DFT results

DFT (r2SCAN) gives tetragonal Fe3Rh12Ir in P4/mmm a Fe spin moment magnitude (with SOC) of 3.38 Bohr magnetons and a total spin magnetic moment with spin-orbit coupling of 4.11 μB per formula unit.